Relaxed structures from a DFT study of In on Al's site near the interface of Al2O3 on As-terminated In0.5Ga0.5As(001)

They can include metastable forms and reference structures, such as a clean host or a free molecule. Learned potentials proposed many of the starting structures, and made any amorphous part.

A periodic cell (Al57As56Ga24H4In25O81, charge -2), relaxed in r2SCAN:
247
Lattice="11.849 0 0 0 11.7451 0 -0.5169 -0.4714 31.2563" pbc="T T T"
As 4.138 4.731 0.247
As 0.893 0.72 0.257
As 7.957 2.069 0.282
As 8.1 7.757 0.274
As 10.633 4.848 0.439
H 5.251 5.744 0.467
As 0.652 6.512 0.539
As 3.44 9.347 0.644
As 9.588 9.716 0.654
In 11.784 2.756 1.579
In 5.775 8.735 1.557
Ga 2.628 11.462 1.619
In 5.744 2.92 1.68
Ga 8.504 0.017 1.755
Ga 2.608 5.727 1.935
Ga 8.989 5.95 1.882
In 11.675 8.623 1.902
As 4.101 1.308 3.01
As 10.073 1.385 3.128
As 7.373 4.423 3.126
As 4.179 7.202 3.198
As 7.241 10.18 3.219
As 1.409 4.112 3.312
As 1.384 10.133 3.327
As 10.121 7.299 3.532
In 5.649 -0.07 4.648
Ga 8.683 2.837 4.583
Ga 2.85 2.724 4.679
In 5.709 5.726 4.703
Ga 2.803 8.643 4.689
In 11.581 11.628 4.683
In 11.712 5.65 4.782
Ga 8.638 8.761 4.78
As 1.428 1.294 6.128
As 7.321 1.368 6.085
As 4.127 10.153 6.145
As 4.17 4.2 6.165
As 10.021 4.228 6.16
As 1.454 7.183 6.172
As 7.281 7.232 6.169
As 10.036 10.182 6.209
Ga 8.671 -0.085 7.605
In 11.678 2.774 7.597
Ga 2.798 5.697 7.602
Ga 8.672 5.752 7.601
In 11.667 8.658 7.622
Ga 2.763 11.583 7.626
In 5.768 2.777 7.656
In 5.716 8.706 7.655
As 4.149 1.293 9.086
As 10.071 1.324 9.062
As 1.416 4.261 9.055
As 7.334 4.298 9.095
As 4.138 7.166 9.062
As 10.044 7.198 9.073
As 1.413 10.125 9.095
As 7.336 10.186 9.079
Ga 2.788 2.793 10.515
Ga 8.728 2.813 10.508
In 11.628 5.694 10.53
Ga 2.778 8.612 10.532
Ga 8.693 8.704 10.546
In 5.764 -0.127 10.607
In 11.663 -0.138 10.56
In 5.713 5.742 10.592
As 1.404 1.381 11.979
As 7.379 1.408 12.005
As 4.149 4.204 12.028
As 10.085 4.193 12.019
As 1.377 7.152 11.967
As 7.32 7.235 12.006
As 4.197 10.041 11.965
As 10.07 10.154 12.022
Ga 2.829 -0.158 13.287
Ga 2.696 5.642 13.432
Ga 8.67 5.689 13.387
Ga 8.758 -0.03 13.479
In -0.189 8.63 13.467
In -0.167 2.777 13.593
In 5.814 2.827 13.578
In 5.785 8.68 13.608
As 1.419 10.242 14.73
As 4.188 1.208 14.793
As 4.029 7.103 14.836
As 9.988 7.114 14.836
As 7.403 10.328 14.924
As 7.343 4.422 15.046
As 10.116 1.335 15.124
As 1.411 4.239 15.081
Ga 2.896 8.873 16.142
Ga 8.793 8.773 16.256
Ga 2.818 2.527 16.372
In -0.27 5.776 16.445
In 5.658 -0.117 16.55
Ga 8.682 2.905 16.494
In 5.506 5.745 16.538
In -0.082 -0.249 16.556
As 0.813 7.974 17.4
As 6.6 7.987 17.463
As 4.609 3.543 17.645
As 2.145 0.523 17.679
As 10.674 9.427 17.842
As 4.63 9.551 17.771
H 8.465 0.43 17.897
As 7.337 1.459 17.933
As 10.112 4.505 18.23
H 1.143 7.686 18.853
Al 3.192 3.74 19.512
O 7.003 5.888 19.682
O 9.789 11.393 19.748
O 4.797 0.263 19.779
O 1.554 4.499 19.772
O 0.094 1.906 19.872
Al -0.051 3.685 19.858
Al 8.751 5.782 19.887
Al 6.94 7.909 19.876
Al 1.65 0.959 20
O 6.953 9.677 20.234
Al 10.464 1.067 20.377
O 9.254 2.37 20.433
O 8.796 7.548 20.402
Al 7.476 1.915 20.49
O 2.904 2.233 20.543
O 3.907 5.082 20.541
Al 8.404 10.681 20.471
O 5.893 2.773 20.726
Al 5.576 5.684 20.686
Al 5.673 10.936 20.842
O 7.392 0.236 21.033
Al 4.565 1.529 20.979
Al 2.201 5.739 20.988
O 5.48 7.436 20.958
O 1.178 -0.206 21.219
O 2.641 7.418 21.377
O 8.957 5.003 21.497
O 0.402 6.303 21.534
O 11.296 3.723 21.63
Al 9.778 8.267 21.756
O -0.329 8.806 21.84
O 9.155 9.924 21.927
Al 9.407 3.331 21.961
Al 4.173 8.136 21.959
O 4.641 9.8 21.954
O 5.179 0.359 22.204
O 10.569 0.859 22.197
O 6.349 5.203 22.231
O 7.736 2.702 22.331
Al 1.082 7.769 22.341
Al 0.656 10.326 22.308
Al 6.07 3.434 22.454
O 2.047 4.799 22.531
O 4.354 2.728 22.637
Al 0.241 4.961 22.634
Al 7.995 5.759 22.789
Al 2.768 3.309 22.983
O 9.076 7.183 23.03
O 1.912 9.336 22.992
Al 9.853 11.136 22.989
Al 11.456 1.977 23.288
O 1.303 2.465 23.379
Al 4.613 10.939 23.403
O 10.077 3.026 23.656
O 4.077 7.653 23.733
O 11.414 10.737 23.733
In 7.096 1.182 23.904
O 1.214 7.261 24.067
O 8.704 -0.138 24.16
O 3.788 0.614 24.313
O 5.96 3.584 24.266
O 8.374 4.859 24.308
O -0.374 5.138 24.312
O 6.123 10.327 24.33
Al 2.55 8.566 24.528
Al 4.705 2.176 24.563
O 6.939 6.773 24.562
O 3.173 3.373 24.782
Al 8.677 7.431 24.791
O 3.712 9.996 24.795
Al 9.955 4.3 24.929
Al 5.232 7.159 24.949
O 8.902 9.095 24.918
O -0.049 1.409 24.957
Al 7.788 10.347 25.018
Al 6.697 4.912 25.145
Al -0.161 -0.28 25.334
Al 1.475 2.398 25.303
Al 0.78 6.099 25.341
O 5.012 5.55 25.617
Al 3.035 -0.247 25.703
Al 5.311 9.982 25.933
O 1.339 10.784 25.914
Al 3.553 4.642 25.984
O 2.409 5.91 26.008
O 9.596 6.654 26.042
O 7.942 1.509 26.123
O 0.913 3.675 26.328
O 5.235 8.233 26.342
O 2.192 8.452 26.289
O 2.444 1.329 26.359
O 4.955 2.204 26.393
O 10.415 0.063 26.539
O 9.879 3.449 26.481
O 7.029 10.265 26.616
Al 9.567 1.654 26.693
O 6.952 4.18 26.736
Al 6.642 2.413 26.813
O 0.278 6.735 26.929
O 4.379 11.15 26.911
Al 10.553 7.526 27.243
O 11.13 9.23 27.255
Al 1.118 9.573 27.312
Al 2.114 7.021 27.495
Al 3.483 2.069 27.618
O 3.345 3.885 27.613
Al 10.635 10.804 27.998
Al 1.132 3.696 28.056
Al 5.195 7.693 28.06
Al 7.683 10.066 28.242
Al 9.699 3.754 28.315
Al 6.768 4.898 28.333
O 3.82 6.597 28.284
O 6.587 6.643 28.41
O 8.413 8.505 28.374
O 0.479 11.079 28.417
O 9.437 1.975 28.479
O 6.922 2.192 28.534
O 1.785 8.497 28.648
O 1.814 2.125 28.702
O 11.355 4.155 28.739
O 9.053 11.147 28.711
Al 4.761 11.257 28.673
O 8.469 4.968 28.81
O 1.657 5.388 28.779
O 10.341 6.814 28.885
O 4.718 9.217 28.852
O 4.467 1.381 28.956
O 6.563 11.255 29.006
Al 3.603 4.984 29.056
Al 8.436 6.898 29.103
Al 8.016 0.879 29.187
O 5.397 4.199 29.213
O 2.99 11.086 29.244
Al 1.528 0.451 29.38
Al -0.096 5.784 29.381
Al 3.054 9.319 29.596
Al 5.646 2.453 29.734
H 9.485 9.449 30.479

A periodic cell (Al57As56Ga24H4In25O81, charge -1, net moment 1 μB), relaxed in r2SCAN:
247
Lattice="11.849 0 0 0 11.7451 0 -0.5169 -0.4714 31.2563" pbc="T T T"
As 4.143 4.734 0.237
As 0.896 0.73 0.252
As 7.951 2.091 0.263
As 8.11 7.759 0.275
As 10.66 4.871 0.434
H 5.258 5.75 0.431
As 0.68 6.536 0.545
As 3.456 9.363 0.643
As 9.598 9.721 0.651
In 11.8 2.774 1.576
In 5.788 8.746 1.563
Ga 2.642 11.479 1.614
In 5.746 2.941 1.691
Ga 8.518 0.032 1.751
Ga 2.63 5.738 1.938
Ga 9.004 5.962 1.881
In 11.685 8.642 1.913
As 4.11 1.32 3.013
As 10.086 1.404 3.121
As 7.39 4.437 3.125
As 4.196 7.215 3.2
As 7.257 10.195 3.216
As 1.425 4.125 3.311
As 1.401 10.153 3.326
As 10.135 7.307 3.535
In 5.665 -0.057 4.647
Ga 8.698 2.851 4.585
Ga 2.862 2.738 4.684
In 5.727 5.741 4.707
Ga 2.819 8.66 4.69
In 11.595 11.647 4.682
In 11.729 5.662 4.785
Ga 8.654 8.776 4.78
As 1.439 1.312 6.134
As 7.335 1.383 6.084
As 4.142 10.17 6.147
As 4.184 4.218 6.167
As 10.035 4.244 6.163
As 1.469 7.2 6.172
As 7.298 7.249 6.173
As 10.051 10.2 6.208
Ga 8.685 -0.067 7.605
In 11.692 2.796 7.603
Ga 2.812 5.716 7.604
Ga 8.69 5.77 7.604
In 11.683 8.676 7.62
Ga 2.778 11.601 7.628
In 5.782 2.793 7.656
In 5.732 8.724 7.658
As 4.164 1.313 9.092
As 10.082 1.344 9.065
As 1.429 4.284 9.063
As 7.349 4.312 9.097
As 4.151 7.187 9.066
As 10.062 7.217 9.078
As 1.429 10.142 9.098
As 7.352 10.205 9.085
Ga 2.801 2.813 10.517
Ga 8.743 2.833 10.513
In 11.646 5.719 10.541
Ga 2.792 8.633 10.537
Ga 8.713 8.725 10.547
In -0.173 -0.12 10.553
In 5.779 -0.109 10.61
In 5.727 5.759 10.585
As 1.414 1.399 11.979
As 7.396 1.426 12.015
As 4.158 4.232 12.032
As 10.099 4.214 12.03
As 1.389 7.183 11.987
As 7.336 7.252 12.001
As 4.209 10.062 11.975
As 10.093 10.174 12.03
Ga 2.833 -0.137 13.287
Ga 2.71 5.669 13.441
Ga 8.684 5.717 13.387
Ga 8.786 -0.008 13.48
In -0.167 8.666 13.492
In -0.152 2.793 13.594
In 5.825 2.854 13.566
In 5.798 8.684 13.597
As 4.186 1.243 14.785
As 10.002 7.139 14.846
As 1.45 10.272 14.772
As 4.051 7.118 14.857
As 7.436 10.322 14.909
As 7.349 4.447 15.044
As 10.147 1.346 15.142
As 1.42 4.261 15.09
Ga 2.921 8.88 16.167
Ga 8.823 8.793 16.275
Ga 2.836 2.572 16.372
In -0.267 5.793 16.449
In 5.665 -0.143 16.462
Ga 8.7 2.93 16.461
In -0.038 -0.219 16.604
In 5.529 5.762 16.557
As 0.837 7.976 17.421
As 6.621 8.005 17.484
As 2.19 0.603 17.746
As 4.624 3.549 17.679
As 4.659 9.58 17.795
H 8.448 0.44 17.872
As 7.32 1.471 17.857
As 10.709 9.44 17.866
As 10.084 4.52 18.223
H 1.165 7.68 18.873
Al 3.173 3.763 19.513
O 6.962 5.894 19.735
O 9.801 11.397 19.72
Al -0.079 3.697 19.835
O 1.534 4.508 19.753
O 0.085 1.915 19.912
Al 8.719 5.77 19.902
Al 6.925 7.896 19.896
O 4.621 0.238 20.011
Al 1.647 0.978 20.067
Al 7.462 1.904 20.347
O 6.948 9.655 20.27
Al 10.445 1.072 20.375
O 9.225 2.372 20.42
O 8.789 7.532 20.415
Al 8.421 10.656 20.421
O 3.884 5.083 20.569
O 5.901 2.761 20.737
Al 5.537 5.708 20.741
O 2.849 2.33 20.785
O 7.379 0.232 20.88
Al 5.717 10.936 20.883
Al 2.168 5.751 20.99
O 5.462 7.457 21.005
Al 4.597 1.543 21.135
O 1.189 -0.192 21.274
O 2.632 7.426 21.391
O 8.873 4.981 21.514
O 0.391 6.321 21.537
O 11.238 3.768 21.59
Al 9.783 8.255 21.755
O -0.331 8.818 21.875
O 9.15 9.916 21.901
Al 9.391 3.326 21.952
Al 4.146 8.181 21.976
O 4.641 9.856 21.991
O 10.526 0.835 22.192
O 6.297 5.185 22.297
Al 0.666 10.326 22.343
O 5.442 0.394 22.365
O 7.731 2.638 22.365
Al 6.094 3.421 22.446
Al 1.076 7.769 22.367
O 1.999 4.723 22.477
Al 2.678 3.14 22.633
Al 0.21 4.961 22.613
O 4.382 2.695 22.678
Al 7.964 5.784 22.823
O 9.099 7.17 23.039
O 1.917 9.326 23.019
Al 9.851 11.095 22.987
Al 11.423 1.914 23.31
O 1.278 2.361 23.321
Al 4.661 10.929 23.457
O 10.069 3.002 23.639
O 4.082 7.665 23.732
In 7.16 1.192 23.838
O 11.416 10.762 23.752
O 8.681 -0.161 24.137
O 1.224 7.229 24.075
O 3.8 0.597 24.289
O 6.05 3.365 24.291
O 8.355 4.809 24.296
O -0.395 5.125 24.291
O 6.141 10.364 24.39
O 6.96 6.753 24.517
Al 4.553 2.221 24.574
Al 2.554 8.544 24.551
O 3.116 3.365 24.721
Al 8.691 7.438 24.794
O 3.726 9.984 24.813
Al 9.95 4.281 24.911
Al 5.244 7.116 24.915
O 8.916 9.103 24.902
O -0.072 1.435 25
Al 6.698 4.831 25.116
Al 7.799 10.344 25.071
Al 1.487 2.433 25.246
Al 0.791 6.037 25.342
Al -0.16 -0.264 25.362
O 5.008 5.46 25.467
Al 3.032 -0.259 25.704
Al 3.516 4.621 25.931
O 1.337 10.784 25.919
O 7.889 1.532 26
O 2.44 5.937 25.996
O 9.588 6.639 26.039
Al 5.307 9.947 25.971
O 2.439 1.338 26.308
O 0.923 3.733 26.271
O 5.246 8.178 26.323
O 2.189 8.46 26.304
O 4.925 2.172 26.36
O 10.352 0.029 26.512
O 9.856 3.425 26.454
Al 9.52 1.635 26.648
O 6.918 4.163 26.73
O 7.03 10.229 26.656
Al 6.603 2.401 26.79
O 0.283 6.712 26.908
O 4.38 11.152 26.908
Al 10.564 7.492 27.243
O 11.116 9.207 27.253
Al 1.102 9.567 27.322
Al 2.103 7.015 27.495
Al 3.451 2.056 27.608
O 3.342 3.873 27.574
Al 1.114 3.696 28.016
Al 10.6 10.779 27.988
Al 5.185 7.668 28.059
Al 9.682 3.726 28.293
Al 6.756 4.885 28.332
O 3.81 6.574 28.274
Al 7.662 10.03 28.294
O 9.389 1.949 28.427
O 6.576 6.624 28.41
O 8.408 8.48 28.395
O 0.441 11.081 28.396
O 6.89 2.126 28.489
O 1.789 2.113 28.651
O 11.34 4.124 28.707
O 1.762 8.48 28.655
O 9.029 11.129 28.718
Al 4.738 11.248 28.677
O 8.457 4.938 28.798
O 1.642 5.357 28.767
O 4.696 9.2 28.82
O 4.438 1.369 28.945
O 10.34 6.779 28.879
Al 3.588 4.958 29.039
O 6.535 11.224 29.037
Al 8.44 6.873 29.118
Al 7.99 0.852 29.198
O 5.388 4.164 29.19
O 2.957 11.068 29.212
Al 1.5 0.443 29.366
Al -0.114 5.739 29.407
Al 3.037 9.304 29.592
Al 5.638 2.424 29.722
H 9.515 9.44 30.479

A periodic cell (Al57As56Ga24H4In25O81), relaxed in r2SCAN:
247
Lattice="11.849 0 0 0 11.7451 0 -0.5169 -0.4714 31.2563" pbc="T T T"
As 0.914 0.694 0.25
As 4.136 4.676 0.227
As 7.968 2.035 0.33
As 8.086 7.662 0.284
As 10.659 4.814 0.435
H 5.254 5.689 0.424
As 0.684 6.478 0.539
As 3.457 9.291 0.662
As 9.572 9.634 0.668
In 11.803 2.722 1.587
In 5.785 8.673 1.585
Ga 2.64 11.415 1.619
In 5.725 2.894 1.715
Ga 8.518 11.708 1.78
Ga 2.63 5.682 1.939
Ga 8.996 5.897 1.891
In 11.674 8.58 1.92
As 4.096 1.266 3.024
As 10.09 1.35 3.132
As 7.383 4.383 3.138
As 4.19 7.156 3.215
As 7.246 10.137 3.232
As 1.419 4.081 3.319
As 1.391 10.098 3.328
As 10.127 7.247 3.542
Ga 8.695 2.802 4.59
Ga 2.855 2.695 4.691
In 5.727 5.693 4.721
Ga 2.811 8.613 4.695
In 5.656 11.643 4.655
In 11.599 11.6 4.691
In 11.726 5.616 4.795
Ga 8.653 8.73 4.785
As 1.43 1.277 6.143
As 7.322 1.345 6.088
As 4.171 4.181 6.176
As 10.022 4.209 6.17
As 1.455 7.165 6.18
As 7.289 7.215 6.18
As 4.126 10.136 6.155
As 10.041 10.165 6.213
Ga 8.674 -0.097 7.604
In 11.683 2.766 7.603
Ga 2.801 5.687 7.606
Ga 8.679 5.743 7.608
In 11.672 8.648 7.622
Ga 2.768 11.575 7.636
In 5.773 2.76 7.656
In 5.722 8.696 7.656
As 4.146 1.301 9.103
As 10.062 1.327 9.065
As 1.415 4.261 9.067
As 7.331 4.291 9.098
As 4.132 7.17 9.066
As 10.044 7.2 9.085
As 1.409 10.121 9.103
As 7.335 10.185 9.087
In 11.657 -0.13 10.543
Ga 2.785 2.808 10.529
Ga 8.73 2.824 10.508
In 11.633 5.703 10.532
Ga 2.772 8.616 10.533
Ga 8.695 8.715 10.548
In 5.762 -0.124 10.602
In 5.706 5.74 10.575
As 1.385 1.391 11.979
As 7.371 1.425 12.006
As 10.08 4.215 12.03
As 1.369 7.168 11.986
As 7.308 7.238 11.993
As 4.18 10.059 11.97
As 10.074 10.177 12.031
As 4.126 4.251 12.054
Ga 2.795 -0.148 13.279
Ga 8.669 5.725 13.376
Ga 8.764 0.007 13.462
In 5.81 2.866 13.547
Ga 2.677 5.687 13.475
In -0.184 8.661 13.472
In -0.158 2.811 13.584
In 5.757 8.666 13.57
As 4.142 1.268 14.751
As 9.968 7.167 14.837
As 1.422 10.258 14.776
As 4.002 7.168 14.906
As 7.417 10.298 14.865
As 7.326 4.463 15.031
As 10.124 1.375 15.125
As 1.393 4.266 15.123
In 5.608 -0.191 16.326
Ga 8.79 8.81 16.283
Ga 2.843 8.899 16.263
Ga 2.8 2.536 16.39
Ga 8.716 2.991 16.444
In 11.536 5.827 16.436
In 5.515 5.782 16.532
In -0.093 -0.215 16.561
As 0.752 8.009 17.481
As 6.592 8.03 17.495
H 8.437 0.369 17.75
As 2.127 0.549 17.706
As 7.313 1.391 17.703
As 4.58 3.601 17.677
As 10.637 9.497 17.889
As 4.67 9.647 17.861
As 9.987 4.604 18.218
H 1.062 7.707 18.934
Al 3.046 4.023 19.387
O 1.44 4.758 19.715
O 9.706 -0.202 19.755
O 0.016 2.067 19.825
Al -0.127 3.849 19.795
O 6.906 5.989 19.8
Al 6.938 7.946 19.883
Al 1.557 1.109 19.97
Al 8.661 5.83 19.955
Al 7.44 1.915 20.062
O 7.006 9.74 20.197
O 4.616 0.385 20.306
Al 10.433 1.186 20.435
O 2.766 2.485 20.371
O 9.123 2.457 20.421
O 8.786 7.605 20.389
O 3.825 5.259 20.514
Al 8.454 10.722 20.544
Al 5.625 10.817 20.64
O 6.017 2.825 20.687
Al 4.431 1.979 20.809
Al 5.477 5.851 20.817
O 7.301 0.307 21.014
Al 2.129 5.918 21.006
O 5.455 7.621 21.027
O 1.149 -0.042 21.227
O 2.63 7.595 21.395
O 11.178 3.982 21.513
O 8.825 5.17 21.611
O 0.359 6.49 21.579
Al 9.85 8.261 21.682
O -0.325 8.967 21.834
Al 9.402 3.494 21.916
Al 4.15 8.348 22.015
O 9.101 9.89 21.99
O 4.796 10.046 22.069
O 10.551 1.009 22.174
Al 0.629 10.495 22.326
O 4.257 2.878 22.414
Al 6.077 3.475 22.429
O 6.213 5.267 22.362
Al 1.082 7.94 22.372
O 7.785 2.955 22.477
O 1.961 4.905 22.514
Al 0.147 5.095 22.623
In 7.629 1.042 23.006
Al 2.682 3.409 22.955
Al 7.898 5.986 22.957
O 1.927 9.486 23.018
O 9.255 7.308 23.09
O 5.641 0.886 23.217
Al 11.391 1.952 23.344
O 1.221 2.559 23.373
Al 9.691 10.447 23.545
O 10.101 3.141 23.616
Al 4.765 11.06 23.59
O 4.096 7.719 23.71
O 11.401 10.71 23.823
O 1.224 7.376 24.074
O 8.839 0.067 24.199
O 3.526 0.552 24.2
O 5.995 3.206 24.227
O 7.03 7.166 24.212
O 11.42 5.236 24.336
Al 4.655 1.977 24.412
O 8.261 4.936 24.44
Al 2.583 8.625 24.557
O 6.221 10.584 24.596
O 3.227 3.331 24.702
Al 5.356 7.148 24.803
Al 8.682 7.767 24.76
O 8.899 9.502 24.833
O 3.826 9.976 24.84
Al 9.912 4.312 24.92
O -0.04 1.386 24.985
Al 6.668 4.506 25.15
Al 1.492 2.372 25.267
Al 0.807 6.158 25.3
Al -0.107 -0.285 25.4
O 5.158 5.465 25.375
Al 7.787 10.912 25.43
Al 3.038 -0.303 25.724
Al 3.618 4.63 25.887
O 2.454 5.883 25.925
O 1.37 10.713 25.935
O 9.513 6.968 26.036
Al 5.363 9.887 26.042
O 7.822 1.005 26.222
O 4.96 1.884 26.241
O 2.432 1.285 26.335
O 0.931 3.635 26.302
O 5.297 8.104 26.288
O 2.249 8.426 26.316
O 9.742 3.318 26.413
O 10.393 -0.037 26.552
Al 9.485 1.514 26.689
O 6.867 3.86 26.747
O 7.057 10.087 26.814
Al 6.566 2.082 26.859
O 0.301 6.712 26.901
O 4.379 11.073 26.957
Al 10.586 7.505 27.297
O 11.159 9.195 27.337
Al 1.153 9.524 27.361
O 3.52 3.818 27.481
Al 2.145 6.964 27.477
Al 3.503 2.002 27.564
Al 1.092 3.602 28.026
Al 5.227 7.57 28.015
Al 10.659 10.761 28.074
O 3.836 6.482 28.221
Al 9.679 3.627 28.296
Al 6.758 4.731 28.304
O 6.604 6.484 28.325
O 9.408 1.865 28.448
O 0.518 11.069 28.414
O 8.413 8.396 28.536
Al 7.676 9.936 28.452
O 6.907 2.025 28.567
O 1.869 2.092 28.675
O 11.329 4.043 28.693
O 1.67 5.243 28.732
O 1.809 8.411 28.666
Al 4.765 11.187 28.717
O 8.457 4.83 28.758
O 4.74 9.089 28.816
O 9.061 11.059 28.785
O 4.473 1.318 28.917
O 10.345 6.671 28.863
Al 3.617 4.866 29.004
Al 8.432 6.748 29.118
O 6.549 11.156 29.147
O 5.41 4.085 29.232
Al 8.013 0.771 29.288
O 3.017 10.997 29.28
Al 1.581 0.412 29.403
Al -0.103 5.651 29.409
Al 3.094 9.216 29.614
Al 5.639 2.354 29.785
H 9.514 9.346 30.505

A periodic cell (Al57As56Ga24H4In25O81), relaxed in r2SCAN:
247
Lattice="11.849 0 0 0 11.7451 0 -0.5169 -0.4714 31.2563" pbc="T T T"
As 0.888 0.707 0.235
As 4.14 4.716 0.238
As 7.964 2.067 0.268
As 8.101 7.725 0.258
As 10.67 4.866 0.435
H 5.261 5.726 0.423
As 0.69 6.535 0.555
As 3.456 9.337 0.633
As 9.589 9.688 0.641
In 11.803 2.755 1.568
In 5.781 8.722 1.567
Ga 2.635 11.455 1.601
In 5.733 2.921 1.707
Ga 8.524 0.007 1.756
Ga 2.634 5.723 1.945
Ga 8.997 5.942 1.876
In 11.67 8.63 1.929
As 4.098 1.294 3.01
As 10.091 1.386 3.118
As 7.389 4.416 3.122
As 4.196 7.198 3.206
As 7.256 10.173 3.211
As 1.422 4.107 3.307
As 1.4 10.14 3.323
As 10.123 7.283 3.535
Ga 8.697 2.831 4.585
In 5.659 11.667 4.644
Ga 2.855 2.72 4.685
In 5.727 5.722 4.71
Ga 2.814 8.645 4.692
In 11.597 11.633 4.686
In 11.725 5.642 4.784
Ga 8.649 8.759 4.783
As 1.433 1.3 6.138
As 7.327 1.366 6.079
As 4.136 10.157 6.149
As 4.177 4.202 6.165
As 10.028 4.229 6.163
As 1.46 7.187 6.169
As 7.291 7.236 6.175
As 10.045 10.187 6.206
Ga 8.677 -0.08 7.602
In 11.685 2.785 7.605
Ga 2.804 5.705 7.601
Ga 8.683 5.757 7.605
In 11.675 8.664 7.62
Ga 2.772 11.59 7.631
In 5.776 2.778 7.653
In 5.724 8.711 7.659
As 4.155 1.306 9.095
As 10.07 1.335 9.064
As 1.421 4.276 9.065
As 7.339 4.301 9.095
As 4.138 7.179 9.066
As 10.052 7.209 9.08
As 1.418 10.133 9.097
As 7.343 10.196 9.085
In 11.665 -0.126 10.548
Ga 2.791 2.808 10.519
Ga 8.734 2.827 10.511
In 11.638 5.714 10.54
Ga 2.78 8.626 10.536
Ga 8.703 8.718 10.547
In 5.769 -0.118 10.608
In 5.715 5.748 10.579
As 1.397 1.395 11.979
As 7.384 1.422 12.013
As 4.142 4.234 12.038
As 10.088 4.211 12.03
As 1.377 7.18 11.991
As 7.321 7.243 11.998
As 4.192 10.06 11.976
As 10.082 10.173 12.031
Ga 2.812 -0.14 13.286
Ga 2.696 5.672 13.448
Ga 8.674 5.715 13.382
Ga 8.774 -0.007 13.475
In -0.179 8.668 13.49
In -0.161 2.796 13.593
In 5.815 2.854 13.557
In 5.777 8.674 13.586
As 4.165 1.251 14.777
As 9.983 7.146 14.842
As 1.434 10.271 14.784
As 4.031 7.125 14.873
As 7.422 10.312 14.896
As 7.335 4.448 15.043
As 10.136 1.35 15.145
As 1.4 4.268 15.101
Ga 2.899 8.883 16.19
Ga 8.8 8.792 16.274
In 5.631 -0.175 16.415
Ga 2.825 2.583 16.366
In 11.558 5.812 16.449
Ga 8.692 2.938 16.453
In -0.056 -0.215 16.606
In 5.525 5.77 16.554
As 0.799 7.992 17.45
As 6.607 8.013 17.501
As 2.174 0.619 17.745
As 4.623 3.553 17.677
H 8.432 0.405 17.845
As 7.306 1.437 17.819
As 4.645 9.588 17.818
As 10.668 9.458 17.873
As 10.038 4.565 18.236
H 1.116 7.687 18.903
Al 3.153 3.83 19.474
O 9.825 -0.252 19.745
O 1.519 4.574 19.741
Al -0.105 3.781 19.824
O 6.934 5.933 19.791
O 0.074 2 19.931
Al 8.691 5.802 19.945
Al 6.935 7.927 19.907
Al 1.613 1.03 20.038
O 4.617 0.221 20.2
Al 7.459 1.904 20.256
O 6.993 9.694 20.269
Al 10.435 1.175 20.407
O 9.184 2.448 20.44
O 8.796 7.567 20.43
Al 8.476 10.683 20.414
O 3.868 5.126 20.561
O 5.911 2.75 20.74
O 2.823 2.377 20.761
Al 5.506 5.766 20.793
O 7.413 0.257 20.929
Al 5.811 10.953 20.935
Al 2.165 5.812 20.978
O 5.476 7.52 21.043
Al 4.577 1.607 21.178
O 1.205 -0.121 21.274
O 2.666 7.482 21.383
O 0.402 6.404 21.526
O 11.19 3.871 21.576
O 8.778 5.064 21.583
Al 9.863 8.273 21.732
O -0.261 8.893 21.863
O 9.207 9.935 21.888
Al 9.359 3.431 21.969
Al 4.166 8.262 22
O 4.775 9.927 22.079
O 10.504 0.935 22.229
Al 0.745 10.383 22.343
O 7.734 2.711 22.408
Al 6.073 3.417 22.418
O 6.207 5.181 22.37
Al 1.125 7.833 22.357
Al 2.59 3.16 22.529
O 1.962 4.763 22.456
O 5.605 0.559 22.581
Al 0.178 5.048 22.601
O 4.306 2.752 22.67
Al 7.872 5.934 22.891
O 9.267 7.182 23.041
O 2.008 9.38 23.012
Al 9.924 11.12 22.953
O 1.24 2.406 23.349
Al 11.36 2.02 23.373
Al 4.732 10.983 23.527
In 7.307 1.192 23.718
O 10.033 3.15 23.674
O 4.117 7.679 23.724
O -0.372 10.818 23.73
O 8.738 -0.162 24.11
O 1.275 7.281 24.058
O 7.043 7.078 24.215
O 3.732 0.581 24.254
O 6.063 3.037 24.276
O -0.373 5.19 24.292
O 8.214 4.866 24.351
O 6.221 10.605 24.509
Al 4.413 2.198 24.564
Al 2.619 8.553 24.556
Al 8.773 7.536 24.737
O 3.102 3.399 24.765
Al 5.374 7.122 24.811
O 3.813 9.98 24.833
O -0.134 1.482 25.045
Al 9.904 4.487 24.979
O 9.029 9.176 25.001
Al 6.662 4.508 25.125
Al 7.888 10.407 25.174
Al 1.466 2.465 25.265
O 5.131 5.414 25.32
Al 0.846 6.074 25.303
Al -0.15 -0.242 25.36
Al 3.034 -0.283 25.719
O 7.833 1.453 25.886
Al 3.579 4.653 25.929
O 9.631 6.56 25.931
O 1.341 10.769 25.898
O 2.494 5.953 25.965
Al 5.353 9.938 26.016
O 2.424 1.329 26.285
O 4.904 2.035 26.313
O 0.906 3.742 26.298
O 5.317 8.133 26.272
O 2.235 8.468 26.306
O 9.782 3.445 26.429
O 10.311 -0.014 26.478
Al 9.502 1.627 26.569
O 7.064 10.184 26.719
Al 6.555 2.225 26.819
O 6.844 3.99 26.762
O 0.315 6.711 26.866
O 4.39 11.136 26.925
Al 10.576 7.438 27.213
O 11.12 9.163 27.25
Al 1.103 9.543 27.315
O 3.437 3.856 27.539
Al 2.115 7.004 27.484
Al 3.442 2.032 27.605
Al 1.071 3.657 28.031
Al 5.192 7.614 28.014
Al 10.593 10.742 27.964
O 3.813 6.522 28.244
Al 9.662 3.67 28.277
Al 6.736 4.809 28.336
O 9.361 1.892 28.351
O 6.568 6.548 28.364
O 8.423 8.393 28.372
Al 7.67 9.946 28.36
O 0.438 11.069 28.357
O 6.873 1.973 28.492
O 1.802 2.095 28.636
O 1.753 8.442 28.646
O 11.311 4.058 28.723
O 9.038 11.06 28.737
Al 4.736 11.204 28.699
O 8.438 4.872 28.777
O 1.634 5.29 28.762
O 10.34 6.692 28.829
O 4.686 9.14 28.775
O 4.428 1.328 28.943
Al 3.581 4.911 29.04
Al 8.442 6.797 29.115
O 6.53 11.13 29.096
Al 8.006 0.769 29.233
O 5.408 4.085 29.225
O 2.948 11.021 29.201
Al 1.5 0.41 29.359
Al -0.134 5.67 29.444
Al 3.038 9.254 29.581
Al 5.645 2.35 29.748
H 9.54 9.395 30.478
